Computed values

formula & symmetry & system & method & result \\
\hline
Rh5Ge3 & - & (100) film, about 14 Å thick, with Pt for the outermost Rh & DFT-r2SCAN & density of states within about 0.2 eV of the Fermi level 0.577 states/eV per atom \\
VNb$_{2}$HfN$_{4}$ (11$\bar{2}$0) surface & P3m1, trigonal & film thickness 4.4 Å & DFT-r2SCAN & density of states within about 0.2 eV of the Fermi level 0.575 states/eV per atom \\
ZnRh$_{2}$Sr & - & film, in (11$\bar{2}$0) orientation,, slab thickness of about 11 Å, indexed in the ordered cell, Rh atoms nearest the surface replaced with Co & DFT-r2SCAN & density of states within about 0.2 eV of the Fermi level 0.452 states/eV per atom; spin polarisation near the Fermi level -10.87 %; largest spin moment on one atom 1.915 μB \\
PtTi$_{2}$ & I4/mmm, tetragonal & - & DFT-r2SCAN & density of states within about 0.2 eV of the Fermi level 0.538 states/eV per atom; mean Fermi velocity 5.235 10⁵ m/s \\
TiHfSi (100) surface & P4/nmm, tetragonal & film thickness 11.2 Å & DFT-HSE06 & density of states within about 0.2 eV of the Fermi level 0.787 states/eV per atom \\
Zr2Ni4InGa & P-3m1 & (10-10) surface, 3.6 Å film & DFT-PBEsol & density of states within about 0.2 eV of the Fermi level 1.055 states/eV per atom \\
ZnMg$_{5}$ (11$\bar{2}$0) surface & P$\bar{6}$m2, hexagonal & film thickness 7.8 Å & DFT-r2SCAN & density of states within about 0.2 eV of the Fermi level 0.451 states/eV per atom \\
Ag$_{2}$Pd (001) surface & I4/mmm, tetragonal & film thickness 5.9 Å & DFT-PBEsol & density of states within about 0.2 eV of the Fermi level 0.367 states/eV per atom \\
GeSi5C2 & P3m1 & (11-20) surface, 6.7 Å film & DFT-PBEsol & density of states within about 0.2 eV of the Fermi level 0.112 states/eV per atom \\
CuAg$_{4}$ (110) surface & P4/mmm, tetragonal & film thickness 6.1 Å & DFT-r2SCAN & density of states within about 0.2 eV of the Fermi level 0.299 states/eV per atom \\
V2Al3 & P4132 & (001) surface, 8.3 Å film & DFT-HSE06 & density of states within about 0.2 eV of the Fermi level 0.541 states/eV per atom \\
Nb$_{2}$HfSi$_{2}$ & P4/mbm, tetragonal & - & DFT-HSE06 & density of states within about 0.2 eV of the Fermi level 0.168 states/eV per atom \\
ZnRuBaP & - & film, in (100) orientation,, slab thickness of about 8 Å, indexed in the ordered cell, Ru atoms nearest the surface replaced with Fe & DFT-PBEsol & density of states within about 0.2 eV of the Fermi level 0.721 states/eV per atom; spin polarisation near the Fermi level -43.49 %; largest spin moment on one atom 1.053 μB \\
Cu$_{2}$AuLa (11$\bar{2}$0) surface & R3m, rhombohedral & film thickness 4.3 Å & DFT-HSE06 & density of states within about 0.2 eV of the Fermi level 0.353 states/eV per atom \\
ZnRh$_{4}$Hf$_{2}$Sc (10$\bar{1}$0) surface & R$\bar{3}$m, rhombohedral & film thickness 6.4 Å & DFT-r2SCAN & density of states within about 0.2 eV of the Fermi level 0.558 states/eV per atom \\
HfGe & - & film, in (001) orientation,, ca. 10 Å thick & DFT-HSE06 & density of states within about 0.2 eV of the Fermi level 0.219 states/eV per atom \\
CaZnGa3 & I4mm & (100) surface, 4.1 Å film & DFT-HSE06 & density of states within about 0.2 eV of the Fermi level 0.374 states/eV per atom \\
Ni$_{3}$LaSi$_{2}$ (10$\bar{1}$0) surface & P6$_{3}$/mmc, hexagonal & film thickness 10.2 Å & DFT-PBEsol & density of states within about 0.2 eV of the Fermi level 0.674 states/eV per atom \\
AgPt$_{3}$ (11$\bar{2}$0) surface & R$\bar{3}$m, rhombohedral & film thickness 5.5 Å & r2SCAN+SOC & density of states within about 0.2 eV of the Fermi level 1.254 states/eV per atom \\
AlCu$_{4}$Ni$_{2}$ & R3m, rhombohedral & - & DFT-r2SCAN & density of states within about 0.2 eV of the Fermi level 0.584 states/eV per atom; largest spin moment on one atom 0.479 μB \\
BiZr$_{2}$Sc (110) surface & Cmcm, orthorhombic & film thickness 8.3 Å & SG4 & density of states within about 0.2 eV of the Fermi level 1.343 states/eV per atom \\
Zn$_{2}$Rh$_{3}$Mo (101) surface & P4/mmm, tetragonal & film thickness 5.4 Å & DFT-r2SCAN & density of states within about 0.2 eV of the Fermi level 0.604 states/eV per atom \\
CoRuCaSi$_{2}$ (100) surface & I$\bar{4}$m2, tetragonal & film thickness 8.0 Å & MS-B86bl & density of states within about 0.2 eV of the Fermi level 0.579 states/eV per atom \\
Cu$_{7}$Ag$_{2}$ (11$\bar{2}$0) surface & R$\bar{3}$, rhombohedral & film thickness 6.8 Å & DFT-PBEsol & density of states within about 0.2 eV of the Fermi level 0.361 states/eV per atom \\